Simulation summary

* SnPtSSe₃ [Pm, No. 6], isolated sheet, 2-layer: rev-vdW-DF2 mean distance to the nearest neighbour 2.514 Å, height between the outermost atoms 8.590 Å, mean spacing of the layers 5.548 Å
* Ge₂Sb₂Te₅ [Cm, No. 8], (010)-oriented surface, thickness t = 6.0 Å: PBEsol mean distance to the nearest neighbour 2.736 Å, distance between the film's outermost nuclei 3.619 Å, shortest distance between two atoms 2.682 Å
* In₃Al₂PAs₄ [Cm, No. 8], (010)-oriented surface, thickness t = 6.3 Å: PBE mean distance to the nearest neighbour 2.495 Å, distance between the film's outermost nuclei 4.855 Å, shortest distance between two atoms 2.340 Å
* PbBrI [P3m1], sheet, 2 layers: rev-vdW-DF2 mean distance to the nearest neighbour 3.124 Å, height between the outermost atoms 10.30 Å, mean spacing of the layers 6.701 Å
* AuCuSn₂ [P6̄m2, No. 187], (112̄0)-oriented surface, thickness t = 8.6 Å: PBE mean distance to the nearest neighbour 2.664 Å, distance between the film's outermost nuclei 6.648 Å, shortest distance between two atoms 2.476 Å
* L10 CoPt [P4/mmm, No. 123], (110)-oriented surface, thickness t = 3.8 Å: PBEsol mean distance to the nearest neighbour 2.471 Å, distance between the film's outermost nuclei 1.874 Å, shortest distance between two atoms 2.431 Å
* YInN₂ [P4/mmm, No. 123], (110)-oriented surface, thickness t = 7.2 Å: PBE mean distance to the nearest neighbour 2.350 Å, distance between the film's outermost nuclei 4.788 Å, shortest distance between two atoms 2.316 Å
* Ta₂NbCo₉ [P3̄m1, No. 164], (0001)-oriented surface, thickness t = 18.9 Å: PBE mean distance to the nearest neighbour 2.538 Å, distance between the film's outermost nuclei 16.68 Å, shortest distance between two atoms 2.495 Å